Calculated properties

Formula & Symmetry & Case & Functional & Remark & Result & observed \\
\hline
Al$_4$As$_6$O$_{21}$ & P$\bar{6}$2c & - & r²SCAN & - & density 3.03 g/cm3; energy relative to the most stable decomposition products 81 meV atom⁻¹; cohesive energy 4.82 eV per atom & - \\
LiCa$_3$YMg$_3$SeS$_7$ & Cm & - & r²SCAN & - & magnetic moment per atom 0.0 Bohr magnetons per atom & - \\
Cs$_4$Li$_4$Cu$_2$Ga$_2$Se$_5$S$_3$ & C2 & - & r²SCAN & - & density 4.38 g/cm3; energy relative to the most stable decomposition products 19 meV atom⁻¹; cohesive energy 3.40 eV per atom & - \\
MgBe$_4$Se$_2$S$_3$ & Imm2 & - & r2SCAN+rVV10, without spin-orbit coupling, over all directions & - & conduction-band effective mass 0.43 m0 & - \\
cesium rubidium palladium germanide (CsRbPdGe$_2$) & P$\bar{1}$ & - & r2SCAN+rVV10 & - & magnetic moment per atom 0.0 Bohr magnetons per atom & - \\
sodium silver fluoride (NaAgF$_4$) & I4/mcm & - & r2SCAN+rVV10 & - & density 4.48 g/cm3; energy relative to the most stable decomposition products -96 meV atom⁻¹; cohesive energy 3.21 eV per atom & density = 4.23 g/cm³ (KBrF4 type, powder, X-ray density) \\
Sc$_3$Mg$_2$Mo$_6$In$_4$C$_6$ & P$\bar{3}$c1 & - & r²SCAN & - & magnetic moment per atom 0.0 Bohr magnetons per atom & - \\
titanium osmium oxide (Ti$_2$OsO$_6$) & Pmma & - & r²SCAN & - & maximum local magnetic moment 0.71 μB; magnetic polarization J 0.00 T; magnitude of the spin polarization at the Fermi level 14 %; ferromagnetic stabilization energy relative to the lowest competing magnetic order -25 meV per magnetic atom & - \\
Y$_2$MgBe$_2$Si$_2$O$_{10}$ & P2$_1$/c & - & HSE & - & calculated band gap 6.8 eV & - \\
La$_3$WO$_6$Cl$_3$ & P6$_3$/m & - & r2SCAN+rVV10 & - & magnetic moment per atom 0.0 Bohr magnetons per atom & - \\
scandium zirconium nitride (Sc$_8$ZrN$_9$) & I4/mmm & - & r²SCAN & - & mean atomic volume 11 Å3/atom & - \\
La$_3$NTe & Pnma & - & GGA-PBEsol & the magnetic order is undecided & maximum local magnetic moment 0.05 μB; magnetic polarization J 0.04 T; magnitude of the spin polarization at the Fermi level 19 % & - \\
Rh3Bi4 & C2/m & (001) surface & r2SCAN+rVV10 & - & γ$_{surf}$ 0.9 J/m² & - \\
tantalum niobium silicide (Ta$_3$NbSi$_2$) & Cmmm & (113) surface plane & r²SCAN & - & E$_{vac}$ − E$_F$ 4.3 eV & - \\
Co$_4$Ni$_5$Al intermetallic & Cmmm & - & r²SCAN & - & density 8.56 g/cm3; energy relative to the most stable decomposition products 27 meV atom⁻¹; cohesive energy 4.71 eV per atom; DOS at E$_F$ 0.66 per eV per atom & - \\
Ag$_2$HfTeO$_6$ & P$\bar{3}$1c & - & r²SCAN & - & ΔH$_f$ -1.6 eV per atom & - \\
Ca4Tc5O20 & I41/a & - & r²SCAN & - & density 3.61 g/cm3; energy relative to the most stable decomposition products 61 meV atom⁻¹; cohesive energy 5.40 eV per atom; DOS at E$_F$ 0.41 per eV per atom & - \\
RbBa$_2$Pt$_8$ intermetallic & R3m & - & r²SCAN & - & calculated band gap 0.0 eV & - \\
tantalum niobium bismuth selenide (Ta$_2$Nb$_2$BiSe) & Pmma & - & r²SCAN & - & incompressibility 55 GPa & - \\
yttrium aluminum telluride (Y$_5$AlTe$_4$) & C2/m & - & r²SCAN & - & magnetic moment per atom 0.0 Bohr magnetons per atom & - \\
strontium palladium titanium oxide (Sr$_{16}$PdTi$_7$O$_{32}$) & P4/mmm & - & r2SCANh & - & calculated band-gap energy (incl. SOC) 2.59 eV; density 5.18 g/cm3; energy relative to the most stable decomposition products -1 meV atom⁻¹ & - \\
W$_4$Co$_2$InSn intermetallic & Cmcm & - & r²SCAN & - & ΔH$_f$ 0.1 eV per atom & - \\
Bi$_3$SeS$_3$ & P2$_1$/m & - & r2SCAN+rVV10 & - & mean atomic volume 28 Å3/atom & - \\
lithium barium aluminum nitride (LiBaAl$_3$N$_4$) & P4$_2$/m & - & HSEsol & - & magnetic moment per atom 0.0 Bohr magnetons per atom & - \\